Computed values

According to DFT-PBEsol, WAgCoCu in F$\bar{4}$3m has a mean Fermi speed of 2.177 10⁵ m/s and a spin polarization around the Fermi energy of -44.48 %.

At the B3LYP level, Cu$_2$CdGeTe$_4$ in I$\bar{4}$2m shows a theoretical direct gap E$_g$,dir of 0.941 eV.

According to GW (G0W0@HSE06), MgZn$_2$HgTe$_4$ in I$\bar{4}$ has a theoretical band gap E$_g$ of 2.14 eV.

At the rVV10 level, Fe$_2$As$_2$N$_3$Br$_3$ in P1 (remark: doubtful) shows an electron band mass of 0.52 mₑ.

According to DFT-HSE06, Ta$_3$Cr$_2$Mo$_4$ in P$\bar{3}$m1 has an atomic volume of 15.3 Å3/atom.

At the DFT-r2SCAN level, Hg$_2$Mn$_3$Se$_4$Te in Imm2 shows a total magnetic moment per atom of 1.50 μ_B/atom.

At the DFT (LDA) level, Mn$_5$Pt$_4$Au in P4/mmm (remark: not the ground state; doubtful) shows a spin polarization around the Fermi energy of -39.86 %.

According to r2SCAN0, ScCuF6 in R-3m has a total magnetic moment per atom of 0.25 μ_B/atom.